Compound & Symmetry & System & Functional & Remark & Result \\
\hline
the reaction CH2CHCH* → C2H2* + CH2* on Si-terminated CoSi2(111) & - & - & harmonic transition-state theory on r2SCAN+rVV10//rev-vdW-DF2 & the same calculation in rev-vdW-DF2 missed its lab check on barriers & log10 of the rate constant of the forward reaction in s⁻¹ at 200 °C 3.9; log10 of the rate constant of the forward reaction in s⁻¹ at 300 °C 5.5; log10 of the rate constant of the forward reaction in s⁻¹ at 400 °C 6.6; log10 of the backward rate constant in site⁻¹ s⁻¹ at 300 °C and unit coverages 4.4 \\
pair of neutral Cl and Ta atoms in vacuum & - & pair energy minus the sum of the isolated-atom energies, lowest state found & scalar-relativistic MP2 & not checked against measurements; lacks spin-orbit coupling, which matters here; less sure, as one determinant describes the pair poorly & interaction potential at an internuclear distance of 1.8 Å -1.268 eV; interaction potential at an internuclear distance of 2 Å -3.702 eV \\
reaction Ir(CH2CHCH2)(CO)3(g) → Ir(s) + 13/4 C(s) + 3/2 CO2(g) + 5/4 CH4(g) & - & - & r2SCAN+rVV10//rev-vdW-DF2 & this method missed its lab check, putting depositions too far uphill & ΔE$_{elec}$ of reaction -3.64 eV; Gibbs free energy of reaction at 200 °C and 1 bar partial pressure of each gas -4.33 eV; Gibbs free energy of reaction at 300 °C and 1 bar partial pressure of each gas -4.47 eV; Gibbs free energy of reaction at 400 °C and 1 bar partial pressure of each gas -4.60 eV \\
HfZrO4 & Pc & C on O's site next to F on O's site, an ordered alloy, in its lowest form at each charge & HSE06 & not checked against measurements & defect relaxation volume in charge state -2 at E$_{F}$ = E$_{VBM}$ 10.0 Å³; relaxation volume of the defect with charge -2, electron chemical potential at the CBM 6.5 Å³ \\
cubic Y$_{2}$O$_{3}$ & Ia$\bar{3}$ & oxygen-site vacancy (V$_\text{O}$), charge -1, spin 1/2, about C1 symmetry, nucleus: Y with 6 O at 2.25 to 2.34 Å, 3.85 Å from the atom with the most spin & DD-PBE0 on HSE06 geometries & - & site spin magnetisation (Voronoi-cell integration) 0.075 electrons \\
gaseous SrF2⁺ & - & doublet, cation of: strontium difluoride & ωB97X-D3(BJ) & - & harmonic normal-mode frequency no. 1 of 3 counted from the lowest 278 cm⁻¹; harmonic normal-mode frequency no. 2 of 3 counted from the lowest 356 cm⁻¹; harmonic normal-mode frequency no. 3 of 3 counted from the lowest 489 cm⁻¹ \\
PdAl$_{2}$ & Fm$\bar{3}$m & - & optB88-vdW//rev-vdW-DF2 & counts from a falsely ferromagnetic state of an element & heat of formation at 298 K from harmonic phonons -0.668 eV per atom \\
pristine Ru(0001) & - & reaction Hf(NMe2)4 → C8H23HfN4* + H* (by C-H scission; Hf(NMe2)4 = tetrakis(dimethylamido)hafnium) at a full inhibitor layer of diethyl sulfide (bound by Et2S → C2H5S* + C2H5*; 2.5 per nm²), less one molecule per cell,, at a gas pressure of 10 Pa, in a 1.57 nm² simulation cell & transition-state theory on optB88-vdW//r2SCAN+rVV10 & not checked against measurements; assumes that the H is carried off; no path to this product was searched; the inhibitors move aside, over an unknown barrier; with estimated vibrations & log10 of the net turnover frequency in s⁻¹ at 150 °C, neglecting competing reactions 1.5; log10 of the net turnover frequency in s⁻¹ at 250 °C, neglecting competing reactions 0.1; log10 of the net turnover frequency in s⁻¹ at 350 °C, neglecting competing reactions -1.0 \\